With r2SCAN+U, we obtain for rhombohedral K<sub>2</sub>Mn<sub>2</sub>O<sub>3</sub>(SeO<sub>3</sub>)<sub>2</sub> [#160] a volume of 13.8 Å³ per atom.
With HSE06, we obtain for tetragonal CsAg<sub>2</sub>Bi [#141] a calculated band gap of 0.24 eV.